DFT results

At the r²SCAN+rVV10 level, the (001) face of monoclinic C9H8MnO6 (P2_1) (2 H (out of C2H3) termination above 2 C (out of C2H), CH, C, H (out of C2H), C2H (out of C2H3) and CHO) shows a Mn magnetic moment (topmost sites, within atomic spheres) of 4.09 Bohr magnetons. According to r²SCAN+U+rVV10, rhombohedral Mn3PdO8 (R-3m) has a saturation magnetisation μ_0M_s of 0.82 T. At the r²SCAN+rVV10 level, the (111) face of orthorhombic CaLaSb4 (Cmmm) (Sb termination above Sb and CaLa) shows a vertical relaxation of surface antimony (negative towards the centre of the slab) of -0.21 Å. At the hybrid DFT (HSE06) level, a hydrogen interstitial in tetragonal CaCuSF (P4/nmm) (remark: further charges may be stable) shows a (+1/-1) transition level above the valence band of 1.35 eV and a (+1/-1) transition level below the conduction band of 1.54 eV. At the hybrid DFT (HSE06) level, O on S's site next to Re on Mo's site in 2H-MoS2 (P63/mmc) shows a (+1/0) donor level above the valence band of 0.91 eV and a donor ionization energy (+1/0) of 0.53 eV. At the r²SCAN with HSE06 band edges level, F on S's site in Bi3In4S10 (P-1) (site 2i at 0.38 0.46 0.67, in the growth that favours it most) (remark: further charges may be stable) shows a formation energy at the VBM for charge state +1 of -0.60 eV and a formation energy at the VBM for charge state -1 of 2.35 eV. At the r²SCAN+U level, a random alloy of Ca2Ni0.25Co0.75WO6 (P21/c) shows a mixing enthalpy of 0.2 meV/atom, a regular solution parameter Ω of 0.008 eV per shared site, a theoretical density of 5.99 g/cm3 and a relative volume deviation from Vegard's law of 0.0 %. At the DFT (r2SCAN) level, the (0001) face of hexagonal Au2NbVS4 (P-6m2) (S termination above Nb) shows a work function of 6.0 eV. At the hybrid DFT (HSE06) level, a sulfur vacancy in tetragonal Ag2MgSnS4 (I-4) (remark: further charges may be stable) shows a (+2/+1) double donor level above the valence band of 0.48 eV, a (+2/+1) double donor level below the conduction band of 1.44 eV, a (+1/0) donor level above the valence band of 0.50 eV and a donor ionization energy (+1/0) of 1.43 eV. At the r²SCAN+rVV10 level, the (010) face of monoclinic C8H10Cl2MnN4O2 (C2/c) (2 Cl termination above 4 H (out of C2H4N2), 2 H, 2 O (out of MnC2H2O2), MnC2H2 (out of MnC2H2O2), C2N2 (out of C2H4N2) and 2 C, from the bulk band edges) shows an EA of 4.5 eV. At the r²SCAN with HSE06 band edges level, the lithium self-interstitial in monoclinic Li4SeO5 (C2/c) (remark: further charges may be stable) shows a (+1/0) donor level above the valence band of 3.60 eV and a donor ionization energy (+1/0) of 1.21 eV. According to DFT (r2SCAN), a dilute Ir solute in L12 FeNi3 (Pm-3m) (remark: it replaces Ni; with a chemical potential of -0.16 eV for the replaced atom) has an E_sol relative to the pure solute element of -0.06 eV. At the DFT (r2SCAN) level, the (10-11) face of hexagonal MoP (P-6m2) (P termination above Mo) shows a work function of 4.9 eV. According to DFT (r2SCAN), a dilute Ga solute in Zr2TaRu5Si2 (P4/mbm) (remark: it replaces Ta) has a heat of solution ΔH_sol at the solubility limit of -0.04 eV and a solute misfit volume of -3.7 Å³ per solute atom. According to DD-RSH-CAM, nickel incorporated on the niobium sublattice in monoclinic CuNbO3 (C2/m) (Wyck. 4h, x/a = 0, y/b = 0.2, z/c = 0.5) has a (-2/-3) triple acceptor level above the valence band of 1.39 eV and a (-2/-3) triple acceptor level below the conduction band of 1.73 eV. According to r²SCAN with HSE06 band edges, fluorine incorporated on the sulfur sublattice in tetragonal Ga2SiS (I-42d) has a (+1/-1) transition level above the valence band of 1.03 eV and a (+1/-1) transition level below the conduction band of 1.08 eV. At the DFT (r2SCAN) level, an isolated Pt impurity in hexagonal Hf3Cu4Si2 (P-62m) (remark: it replaces Cu) shows a heat of solution ΔH_sol at the solubility limit of 0.05 eV and a solute misfit volume of 3.5 Å³ per solute atom. At the r²SCAN+rVV10 level, monoclinic Sb3AsTe6 (P2_1/m) shows a layer exfoliation energy of 31.2 meV/Å², an E_exfol/atom of 86 meV/atom and an ionisation energy I of the free-standing layer of 4.57 eV. According to DFT (r2SCAN), the (111) face of C15b YMgNi4 (a half-occupied layer of Mg termination above Ni) has a work function of 3.9 eV. At the DFT (r2SCAN) level, the (10-11) surface of Ta3SiC2 (P63/mmc) (ending in Si (out of SiC) over Ta (out of 3 Ta), Ta, C (out of SiC), Ta, C, SiC and 3 Ta and, on the other side, ending in Ta over C, Si (out of SiC), 2 Ta (out of 3 Ta), Ta, C (out of SiC) and C) shows a mean surface excess energy per unit area of 2.02 J m-2 and a mean direction-averaged surface stress (tensile positive) of 4.3 N/m. At the DFT (r2SCAN) level, the (100) face of Y3Ga5O12 garnet (a half-occupied layer of YGa termination above 2 O, from the bulk band edges) shows an EA of 2.5 eV. According to DFT (r2SCAN), the (100) surface of Sc3SnB (Pm-3m) (ending in ScSn over Sc2B and, on the other side, ending in Sc2B over ScSn) has a mean surface excess energy per unit area of 1.42 J m-2 and a mean direction-averaged surface stress (tensile positive) of 0.9 N/m. According to r²SCAN+rVV10 with HSE06 band edges, a selenium-on-molybdenum antisite defect in 2H-MoSeS (remark: further charges may be stable) has a number of unpaired electrons (q = 0) of 0.00, a number of unpaired electrons (q = -1) of 1 and a number of unpaired electrons (q = -2) of 0.00. At the hybrid DFT (HSE06) level, Sb migration by the interstitial mechanism in MgO (Fm-3m) (rock-salt, charge +5) (remark: 1 of the search's elastic bands or relaxations gave no result, which could hide a lower path; In r2SCAN another form that isn't compact lies up to 0.5 eV below the one that the barrier counts from) shows an E_mig for 3D diffusion of 3.86 eV.